DFT results

When a complex of substitutional hafnium on the silicon site and substitutional hafnium on the silicon site in beta-N4Si3 (space group P63/m, hexagonal) (in its lowest form at each charge) is calculated with HSE06 hybrid DFT (remark: the supercell may bias an open shell's anisotropy; it may have changed its form; not checked against measurements), the thermodynamic transition level ε(-1/-2) relative to the valence band maximum at a hydrostatic volumetric strain of +1.5% is 4.812 eV and the thermodynamic transition level ε(-1/-2) relative to the valence band maximum under +2% biaxial strain in the (001) plane is 4.715 eV.